When a free-standing (110) film of 12 cation layers cut from zinc blende (F-43m) AlN (indexed on a 4.4 × 4.4 × 4.4 Å cell, bare) is calculated with one-shot HSE06 on r²SCAN+rVV10 orbitals and geometries (remark: not checked against measurements; the k-mesh can miss a band edge), the electron affinity (from the bulk band edge, mean of both faces) is 2.54 eV.
When SiH<sub>3</sub>I adsorbed on the Co/Si termination of CoSi(100) is calculated with RPBE//rev-vdW-DF2 (remark: the same calculation in rev-vdW-DF2 missed its lab check on binding energies; some starts fell apart, so it may be short-lived), the harmonic free energy of adsorption at 10 Pa (200 °C) is 0.15 eV, the harmonic free energy of adsorption at 10 Pa (300 °C) is 0.40 eV and the harmonic free energy of adsorption at 10 Pa (400 °C) is 0.66 eV.
We ran harmonic transition-state theory on rev-vdW-DF2 on the surface reaction Al(CH<sub>3</sub>)<sub>2</sub>F_ads → Al(CH<sub>3</sub>)<sub>2</sub>_ads + F_ads on NiAl(110), Al/Ni termination (remark: this method missed its lab check on barriers) and found that its log10 of the forward rate constant in s⁻¹ (200 °C) is 7.9, its log10 of the forward rate constant in s⁻¹ (300 °C) is 8.9, its log10 of the forward rate constant in s⁻¹ (400 °C) is 9.6, its log10 of the backward rate constant in s⁻¹ (300 °C, per site at unit coverages) is 12.6 and its log10 of the reaction probability per collision from the gas (300 °C) is 0.0.
We ran DFT-r2SCAN on a vacancy of Mo in 2H-MoS2 (P63/mmc) (net spin 1 μB at charge -1 and 0 μB at charge -2) (remark: the spin is unsure; an unsure charge correction; such values missed their lab check) and found that its relaxation energy (charge -1, from the geometry of charge -2) is 0.06 eV, its Huang Rhys factor (charge -1, from the geometry of charge -2) is 2.9, its effective phonon energy (charge -1, along the -1/-2 configuration coordinate) is 20 meV, its relaxation energy (charge -2, from the geometry of charge -1) is 0.06 eV, its Huang Rhys factor (charge -2, from the geometry of charge -1) is 2.9 and its effective phonon energy (charge -2, along the -1/-2 configuration coordinate) is 21 meV.
We ran transition-state theory on rev-vdW-DF2//r²SCAN+rVV10 on butyltrihydroxysilane adsorbed on bare tungsten(110) (at a gas pressure of 10 Pa, in a 1.13 nm² simulation cell) (remark: this method missed its lab check on desorption; the adsorbed molecule has a nearly broken bond) and found that its log10 of the equilibrium fractional coverage by the intact molecule, ignoring reactions (250 °C) is -0.1.
When gaseous IrFCl2⁻ (doublet, anion of: dichlorofluoroiridium) is calculated with r²SCAN-D4//ωB97X-D3(BJ), the electronic energy of the quartet relative to the doublet is 0.08 eV.
We ran r²SCAN-D4/SMD//B3LYP-D4 on the aqueous cleavage of the Sn-O bond of Sn(OH)3-OZn(OH)(H2O)2 (a cluster model of an oxide of In, Ga, Zn or Sn, such as IGZO or ITO) by HF2⁻ (3 additional explicit water molecules, 1 M etchant, pathway in which the metal first binds the incoming group) (remark: this method missed its lab check; in ωB97M-V/SMD it lies below a neighboring minimum, so is no barrier from that side; includes the metal's uptake of water; the metal may hold too few waters; forms with a further bridge, which can be much lower, were left out) and found that its Gibbs energy of the second transition state relative to the separated reactants (H transfer, 25 °C) is -99.8 kJ/mol.
We ran r²SCAN+rVV10 on benzotriazole adsorbed on Ru(0001), with a full layer of H in fcc hollows (intact molecule, surface coverage 0.99 nm^-2) (remark: not checked against measurements) and found that its adsorption energy (negative if bound) is -0.79 eV.
When the gas-phase dissociative electron attachment e⁻ + AlMe3(PMe3) → AlMe2(PMe3) + CH3⁻ is calculated with PBE0-D3(BJ)//ωB97X-D3(BJ) (remark: not checked against measurements), the thermochemical threshold energy at 0 K is 3.47 eV.
We ran ωB97X-D3(BJ) on gaseous AsO2I⁻ (doublet, anion of: iododioxoarsenic) and found that its harmonic wavenumber (mode 1 of 6 in ascending order) is 133 cm-1, its harmonic wavenumber (mode 2 of 6 in ascending order) is 141 cm-1, its harmonic wavenumber (mode 3 of 6 in ascending order) is 237 cm-1, its harmonic wavenumber (mode 4 of 6 in ascending order) is 323 cm-1, its harmonic wavenumber (mode 5 of 6 in ascending order) is 901 cm-1 and its harmonic wavenumber (mode 6 of 6 in ascending order) is 928 cm-1.
When gaseous Ru(OMe) (name: methoxoruthenium) is calculated with B2GP-PLYP-D3(BJ)//ωB97X-D3(BJ) (remark: not checked against measurements; a ground state's spin is unsure), the adiabatic electron affinity is 0.95 eV and the anion vertical detachment energy is 1.09 eV.
We ran RPBE on rescaled rev-vdW-DF2 geometries on subsurface interstitial O under the Cu(100) surface (1.7 O atoms/nm², most stable site 2.15 to 4.3 Å deep) (remark: the same calculation in rev-vdW-DF2 missed its lab check on pure metals) and found that its absorption energy (O taken from gaseous H2O minus H2, negative if exothermic) is 2.69 eV and its energy relative to O on the surface is 2.02 eV.
We ran r²SCAN-D4/SMD//B3LYP-D4 with no outer waters on the aqueous association reaction BiCl<sub>2</sub>(H<sub>2</sub>O)<sub>6</sub>⁺ + Cl⁻ = BiCl<sub>3</sub>(H<sub>2</sub>O)<sub>3</sub>⁰ + 3 H<sub>2</sub>O (remark: the same calculation in ωB97M-V/SMD missed its lab check; the method's mean absolute error on like measurements is 8.8 log units) and found that its log10 of the binding constant at 25 °C is 10.7.
When HfNi4P2 (P42/mnm) (r2SCAN structure) is calculated with DFT-HSE06, the mean Fermi velocity is 4.19 ×10⁵ m/s.
When a C atom (bonded to H, 2 C and N; one of 2 alike) of intact adsorbed SiH3(NiPr2) on amorphous Al2O3 with 7.2 F per nm² (coverage 0.90 per nm²) is calculated with r²SCAN ΔSCF on r²SCAN+rVV10 geometries (remark: its lab check passed, but had no case like this; one small patch, and a learned potential made the glass; the surface is metastable, as it has a lower form; a bond of the surface opens), the core-level C 1s binding energy (from the vacuum level of the adsorbate-free surface, calibrated to one measured line) is 292.35 eV.
When scission of Si<sub>2</sub>H<sub>6</sub>* into SiH<sub>3</sub>SiH<sub>2</sub>* and H* on Si-terminated MnP-type RhSi(011) (cell axes ordered b < a < c) is calculated with harmonic transition-state theory on RPBE//rev-vdW-DF2 (remark: an adsorbate has partly split; no saddle, as the path falls straight to the products), the log10 of the backward rate constant in s⁻¹ (300 °C, per site at unit coverages) is 3.4.
We ran transition-state theory on HSE06-D3(BJ)//r²SCAN+rVV10 on the reaction O-H* + HfCp2Cl2 → O-Hf(C5H5)2Cl* + HCl (HfCp2Cl2 = dichlorobis(cyclopentadienyl)hafnium) on amorphous HfO<sub>2</sub> with 6.7 OH/nm² (at a gas pressure of 10 Pa, in a 1.19 nm² simulation cell) (remark: not checked against measurements; one patch of a glass that a learned potential made) and found that its Arrhenius activation energy of desorption of the gaseous product (250 °C) is 0.46 eV and its log10 of the rate constant of desorption of the gaseous product in s⁻¹ (250 °C) is 10.6.
We ran DFT-HSE06 on interstitial F in amorphous In-Ga-Zn oxide (In:Ga:Zn = 3:1:1) (at a site where it rests at charge -1 as a fluoride ion, with F bonded to Zn at 2.13 Å, In at 2.21 Å, Ga at 2.24 Å, Fermi level at the conduction band minimum, against ½F2) (remark: a learned potential made the glass; not checked against measurements; one site in one model) and found that its formation energy (charge -1) is -2.87 eV.
When the reaction Ir(EtCp)* → Ir* + (EtCp)* on Si-terminated IrSi(011) (axes b < a < c) is calculated with RPBE//rev-vdW-DF2 (remark: this method puts whole depositions too far uphill), the reaction energy (each species adsorbed separately) is 1.75 eV.
We ran r²SCAN+rVV10 on one Ga atom on free-standing single-layer h-BN with a tetravacancy (one N and its three neighbours) having 6 H-terminated rim atoms, one H each (at its landing site) (remark: this method missed its lab check) and found that its distance from the sheet's mid-plane is 2.57 Å.
When an O atom (bonded to 2 Ga and 1 Zn; 3.90 Å from the defect) at interstitial H (charge +1; as a hydroxyl; nearest metals Ga at 2.3 Å, Zn at 2.4 Å, Zn at 2.5 Å, Zn at 2.6 Å and In at 3.1 Å) in a-InGaZnO (In:Ga:Zn = 1:1:2) is calculated with DFT-r2SCAN (remark: such values missed their lab check; a learned potential made the glass; the sign means little, as η is near 1), the quadrupole coupling C_Q of ¹⁷O is 3.72 MHz and the field-gradient asymmetry η is 0.94.
When 4H-SiC (P63mc) with In on 6.25% of the C sites (3.0×10²¹ cm⁻³) (periodic array of neutral dopants, site beside 4 Si (hexagonal), at the undoped r2SCAN lattice, site symmetry 3m, no spin-orbit coupling) is calculated with LAK on r²SCAN geometries (remark: not checked against measurements; another form is close in energy, and other methods may prefer it; one dopant per cell can't show mixed charge states), the number of free carriers per dopant in the host's bands is 0.00.
When Zr<sub>3</sub>O (P6<sub>3</sub>22, no. 182) (after r2SCAN structural relaxation) is calculated with DFT-PBEsol, the mean Fermi velocity is 2.36 ×10⁵ m/s.
We ran DFT-r2SCAN on an additional potassium atom in the amorphous Nb<sub>2</sub>O<sub>5</sub> matrix (q = +1, mean over supercells) (remark: a learned potential made the glass) and found that its Bader charge of K (at the start of migration) is 0.88 e, its net spin moment (at the start of migration) is 0 μB, its distance from K to its nearest atom (at the start of migration) is 2.62 Å and its strain energy of the glass (at the start of migration) is 0.34 eV.